DFT-r2SCAN gives Co at the Σ9 symmetric tilt GB in fcc Ir with boundary plane (221) and tilt axis [11̄0] (substituting for Ir, 2.25 solute atoms per nm²) a shortest Co-Ir contact of 2.65 Å, a Bader-analysis charge state of the cobalt solute (negative = electrons gained) of 0.67 e, a change in grain boundary normal expansion with respect to the clean boundary of -0.03 Å and a magnetic moment of the Co solute of 2.12 μ_B.